AgCu intermetallic (R-3m, no. 166) by r2SCAN => unit-cell parameter a 2.776 Å, unit-cell parameter c 13.11 Å, crystallographic density Dx 9.764 g/cc, mean nearest-neighbour (NN) spacing 2.709 Å, minimum distance between any two atoms 2.709 Å; vs observed: AgCu (amorphous): density 9.75 g/cm³ (metallic glass)
ordered WS0.5Se1.5 (P3m1, no. 156) by r2SCAN+D3(BJ) => unit-cell parameter a 3.265 Å, unit-cell parameter c 12.90 Å
TiSi2O6 (C222, no. 21), substitutional antimony impurity at the silicon site (Sb_Si), 25% Sb doping by LDA => unit-cell parameter a 5.217 Å, unit-cell parameter c 6.098 Å
ordered W0.5Mo0.5SeTe (P3m1, no. 156), substitutional antimony impurity at the selenium site (Sb_Se) (next to 3 W), 1 out of 8 by PBE+D3(BJ) => unit-cell parameter a 3.413 Å, unit-cell parameter c 13.03 Å, avg. dopant–NN distance (3 neighbors) 2.718 Å, relative change in volume per atom 0.181 %